Calculated properties

a shorted capacitor of tetragonal (P4mm) BaTiO3 (001) on SrO-ended SrRuO3(001) and under Au(001), 17 cation planes thick, ending in TiO2, cubic perovskite SrRuO3 and fcc Au strained to fit the film, abrupt single-domain model / r2SCAN+rVV10 (remark: not checked against measurements) / lower principal strain of the bottom electrode to fit the film (positive if tensile): 1.2 % / higher principal strain of the bottom electrode to fit the film (positive if tensile): 1.2 % / lower principal strain of the top electrode to fit the film (positive if tensile): -3.6 % / higher principal strain of the top electrode to fit the film (positive if tensile): -3.6 %